Simulation summary

Within hybrid DFT (HSE06), vacancy-assisted diffusion of substitutional C on O sites in α-quartz SiO2 (-2 charge state) (remark: The r2SCAN search in the smaller supercell gave a path whose top lies 0.4 eV above this path's highest saddle in that same cell; In r2SCAN a form with the empty site further from the guest, or the host further rearranged, lies up to 0.8 eV below the lowest compact form; The r2SCAN search in 72 sites also met a path whose top is at only about 4.2 eV; The lowest form's or the saddle's largest moves, in the smaller cell and then in HSE06, add up to over 0.8 Å, so HSE06's value is less sure; In earlier runs, with structures that HSE06 relaxed itself, its barrier was 4.41 eV, so r2SCAN's may not suit this or the later methods; this method missed its lab check) is found to have an E_mig for diffusion along [0 0 1] of 4.52 eV.
Within DFT (r2SCAN), vacancy-assisted diffusion of substitutional Si on In sites in bixbyite In2O3 (-2 charge state) (remark: this method missed its lab check) is found to have a barrier to long-range migration in 3D of 2.04 eV.
Within HSE06 on a learned potential's paths, Mg hopping between interstitial positions in zincblende MgTe (ion charge: 2, path: the easiest) is found to have a barrier height for migration of 0.78 eV.
Within CCSD(T) embedded in RPA+, C hopping between interstitial positions in zinc-blende BAs (-2 charge state) (remark: In earlier runs, with structures that HSE06 relaxed itself, its barrier was 1.44 eV, so r2SCAN's may not suit this or the later methods; HSE06's own value at that k-point differs by 0.49 eV from that with the cell's usual sampling, so the defect's levels disperse or its state differs; The program warned of gap_may_close; The region's orbitals weren't clearly set apart from the rest in both structures, so the two regions may not be alike; The program warned of embedding_orbital_count_uncertain and gap_may_close; this method missed its lab check) is found to have an activation energy for migration at least along [0 0 1] of 1.40 eV.
O hopping between interstitial positions in zinc-blende GaAs (neutral) was studied in CCSD(T) embedded in RPA+ (remark: The region's orbitals weren't clearly set apart from the rest in both structures, so the two regions may not be alike), where its barrier to long-range migration in 3D equals 1.70 eV.
P hopping between interstitial positions in rhombohedral YOF [R-3m] (-1 charge state) was studied in hybrid DFT (HSE06), where its E_mig for 3D diffusion equals 1.10 eV.
P hopping between interstitial positions in zinc-blende ZnS (-1 charge state) was studied in RPA+ on r²SCAN's orbitals (remark: this method missed its lab check), where its barrier to long-range migration in 3D equals 0.81 eV.
Within CCSD(T) embedded in RPA+, Zn hopping between interstitial positions in wurtzite GaN (+2 charge state) (remark: this method missed its lab check) is found to have an E_mig (within the (0 0 1) plane) of 1.21 eV.
Within RPA+ on HSE06's orbitals, Fe hopping between interstitial positions in bulk 2H-WS2 (+1 charge state, unpaired electrons: 3) (remark: The program warned of gap_may_close; this method missed its lab check) is found to have an E_mig (within the (0 0 1) plane) of 0.37 eV.
Within DFT (r2SCAN), Ge migration by the vacancy mechanism in AlAs [F-43m] (zinc-blende, on Al's site, paired with a vacancy of Al, charge -2) is found to have an E_mig for 3D diffusion of 2.11 eV and a highest transition state energy for dopant hopping of 2.11 eV.
Within HSE06 on a learned potential's paths, Ca hopping between interstitial positions in rock-salt CaO [Fm-3m] (ion charge: 2, path: the easiest) is found to have a barrier height for migration of 0.83 eV.
C hopping between interstitial positions in monoclinic ZrO2 (+4 charge state) was studied in RPA+ on r²SCAN's orbitals (remark: this method missed its lab check), where its E_mig for diffusion along [0 0 1] equals 0.79 eV.
Pd hopping between interstitial positions in 3C-SiC (+1 charge state, unpaired electrons: 1) was studied in RPA+ on r²SCAN's orbitals (remark: The program warned of lost_moment; this method missed its lab check), where its barrier to long-range migration in 3D equals 1.54 eV.
Ru hopping between interstitial positions in tetragonal Nb2Ru5GaB2 [P4/mbm] (path: the easiest) was studied in r²SCAN on a learned potential's paths, where its barrier height for migration equals 0.51 eV.
Within hybrid DFT (HSE06), Hf migration by the interstitial mechanism in Al2O3 (corundum, charge +4) (remark: 1 of the search's elastic bands or relaxations gave no result, which could hide a lower path; r2SCAN's value in the smaller cell, where this and the later corrections are taken, differs from the larger cell's by 0.27 eV; this method missed its lab check) is found to have a barrier to long-range migration in 3D of 4.24 eV.
Within DFT (r2SCAN), Al hopping between interstitial positions in hexagonal La2O3 [P-3m1] (+1 charge state) (remark: The lowest form's or the saddle's largest moves, in the smaller cell and then in HSE06, add up to over 0.8 Å, so HSE06's value is less sure) is found to have an E_mig within the (0 0 1) plane of 1.10 eV and an upper limit on E_mig for 3D diffusion of 1.84 eV.